First-principles data

compound  space group  system  method  remark  result
Ta3Nb4Ir6  R-3m  -  optB86b-vdW  doubtful: it includes the strain energy of another functional's geometry  formation energy -0.52 eV per atom
MnAg2SeO6  R3  parallel spins  DFT-PBEsol  -  volume 11.7 Å³ per atom
Cd3PbS4  Pm  -  LC-ωPBE  -  computed band gap 6.28 eV
MnMgSe2  P-4m2  under biaxial strain of +2% in the (001) plane, other dimensions fixed  DFT-HSE06  doubtful  mean electron effective mass 0.17 electron masses
AgIn8  I4/mmm  -  PET-OMAD-S (machine-learned potential)  -  lowest optical phonon at the zone centre (negative if imaginary) 24.92 cm⁻¹
CSe2  Pnma  -  evGW0@r2SCAN  -  computed band gap 4.16 eV
SrIr4P3  P4/mmm  -  BLYP  -  volume 18.3 Å³ per atom
Ni3PtLa2  R-3m  -  MACE-MPA-0 (machine-learned potential)  without LO-TO splitting  highest zone-center phonon frequency 202 cm⁻¹
ScGa2AlN4  Pm  at 2 GPa  DFT-PBEsol  -  volume 11.7 Å³ per atom
CaCoNiSn2  I-4m2  -  PET-OMat-S (machine-learned potential)  -  lowest optical phonon at the zone centre (negative if imaginary) 45.35 cm⁻¹
AsS2  P-3m1  -  DFT (LDA)  -  density of states within about 0.2 eV of the Fermi level 0.470 states/eV per atom; mean Fermi velocity 4.808 10⁵ m/s
Ti2In2O7  C2/m  -  vdW-DF  -  volume 14.7 Å³ per atom
V2Sc2AsP3O16  Cm  NM calculation  DFT-r2SCAN  -  lattice constant a 14.74 Å; lattice constant b 5.432 Å; lattice constant c 7.985 Å; density 3.770 g/cm³; mean distance to the nearest neighbour 1.637 Å
Co2BaGe  P63/mmc  -  DFT-r2SCAN  -  density of states within about 0.2 eV of the Fermi level 0.318 states/eV per atom; spin polarisation near the Fermi level -18.75 %; largest spin moment on one atom 1.775 μB
Tl5Br4I  C2/m  -  PET-MAD-S 1.6 (machine-learned potential)  -  formation energy -1.04 eV per atom
Cu2C2N2TeSe  P3m1  -  DFT-r2SCAN  -  density 3.711 g/cm³; mean distance to the nearest neighbour 1.540 Å; lattice constant a 4.184 Å; lattice constant c 22.77 Å; mean distance from the Te site to its first shell of neighbours 2.045 Å